Computed values

Within r2SCAN+D3(BJ), wurtzite aluminium nitride ([11-20] axis strained uniaxially by -2.25%) is found to have a calculated band-gap energy of 4.93 eV. In the lab, unstrained AlN (wurtzite, P63mc) shows a band gap of 5.9 eV (300 K).